First-principles data

At the r2SCAN+rVV10 with HSE06 band edges level, the Au (110) [Fm-3m]/SrV₂O₆ (001) [Pnma] contact (remark: this method failed a lab check: a barrier's change between two metals on one substrate) shows an E_c − E_F at the interface of 0.605 eV and an E_F − E_v at the interface of 3.60 eV.
According to r2SCAN+rVV10 with HSE06 band edges, an AgBr (110) [Fm-3m]/IrP₃ (110) [Im-3] heterostructure, coincidence cell 2 has a valence-band offset (AgBr minus IrP₃) of -1.87 eV and a conduction-band offset (AgBr minus IrP₃) of -0.618 eV.
At the r2SCAN+rVV10 with HSE06 band edges level, the HfSi (210) [Pnma]/CuBS₂ (101) [I-42d] contact (remark: this method failed a lab check: a barrier's change between two metals on one substrate) shows an E_c − E_F at the interface of 1.76 eV and an E_F − E_v at the interface of 0.976 eV.
According to r2SCAN with HSE06 band edges, NiGe/SiGe (110) has an E_c − E_F at the interface of 0.702 eV and an E_F − E_v at the interface of 0.332 eV.
At the r2SCAN+rVV10 level, Au (100) [Fm-3m] on top of NaF (100) [Fm-3m] (remark: this method failed a lab check: work of separation) shows a work of separation per unit area of 0.403 J/m2.
At the r2SCAN+rVV10 with HSE06 band edges level, a HfSe₂ (0001) [P-3m1]/Si (111) [Fd-3m] heterostructure shows a valence-band offset (HfSe₂ minus Si) of 0.0529 eV and a conduction-band offset (HfSe₂ minus Si) of -0.0639 eV.
According to r2SCAN+rVV10, Zn (0001)/rhombohedral oxyfluoride-type YOF (0001) (remark: this method failed a lab check: a work of adhesion's change between two substrates) has an interface separation energy of 0.390 J/m2, a work of adhesion (capped at twice the metal surface energy) of 0.389 J/m2 and an angle of contact of 109 degrees.
According to DFT-r2SCAN, Hf2NiAl3 [R-3m] has a shear elastic modulus of 104 GPa and a Young's modulus of 250 GPa.
According to r2SCAN+rVV10 with HSE06 band edges, the VN (100) [Fm-3m]/MgAl₂O₄ (100) [Fd-3m] contact (remark: this method failed a lab check: a barrier's change between two metals on one substrate) has an E_c − E_F at the interface of 3.22 eV and an E_F − E_v at the interface of 4.05 eV.
At the r2SCAN+rVV10 with HSE06 band edges level, a BP (110) [F-43m]/InGaP₂ (112) [P-4m2] [zincblende (110)] heterostructure shows a valence-band offset (BP minus InGaP₂) of 0.135 eV and a conduction-band offset (BP minus InGaP₂) of 0.304 eV.
At the r2SCAN+rVV10 with HSE06 band edges level, a Cs₂PbCl₆ (111) [Fm-3m]/Si (111) [Fd-3m] heterostructure shows a valence-band offset (Cs₂PbCl₆ minus Si) of -2.31 eV and a conduction-band offset (Cs₂PbCl₆ minus Si) of -1.00 eV.
At the r2SCAN+rVV10 with HSE06 band edges level, a CaSe (100) [Fm-3m]/PbSe (100) [Fm-3m] heterostructure shows a valence-band offset (CaSe minus PbSe) of -1.11 eV and a conduction-band offset (CaSe minus PbSe) of 1.42 eV.
At the r2SCAN+rVV10 with HSE06 band edges level, a ZrO₂ (110) [P2₁/c]/CaGe₂O₅ (10-1) [P-1] heterostructure shows a valence-band offset (ZrO₂ minus CaGe₂O₅) of -0.557 eV and a conduction-band offset (ZrO₂ minus CaGe₂O₅) of -0.0249 eV.
According to HSE06 + spin-orbit coupling, a ZnCdTe (Zn content 12.5%)/MgTe heterostructure on a (001) Zn₀.₂₅Cd₀.₇₅Te substrate has a conduction-band offset (MgTe minus Zn₀.₁₂₅Cd₀.₈₇₅Te) of 0.969 eV, a valence-band offset (Zn₀.₁₂₅Cd₀.₈₇₅Te minus MgTe) of 0.746 eV, a theoretical bandgap of Zn₀.₁₂₅Cd₀.₈₇₅Te of 1.30 eV and a theoretical bandgap of MgTe of 3.02 eV.
According to r2SCAN+rVV10, Rh₂P (111) [Fm-3m] on top of SrGa₂Te₄ (010) [Cccm] has a minimum atom–atom distance between film and substrate of 2.74 Å and a dipole potential step across the interface of 1.38 eV.
According to DFT-HSE06, BaAs₂P [No. 12] has a theoretical minimum direct band gap of 1.49 eV and a theoretical fundamental gap including spin–orbit effects of 0.95 eV.